| formula | symmetry | method | remark | result |
|---|---|---|---|---|
| Tl$_{2}$KCs$_{3}$H$_{6}$ | P$\bar{3}$m1, #164 | r²SCAN+rVV10 | - | elastic constant (C11) 32.1 GPa; elastic constant (C12) 8.2 GPa; elastic constant (C13) 6.9 GPa; elastic constant (C33) 30.0 GPa; elastic constant (C44) 10.9 GPa; elastic constant (C14) 0.1 GPa |
| ZnGe$_{2}$F$_{6}$ | C2/c, #15 | r²SCAN+rVV10 | elastically unstable | elastic constant (C44) 4.2 GPa; elastic constant (C55) 5.0 GPa; elastic constant (C66) -8.7 GPa; elastic constant (C15) -3.3 GPa; elastic constant (C25) -3.0 GPa; elastic constant (C35) 3.9 GPa |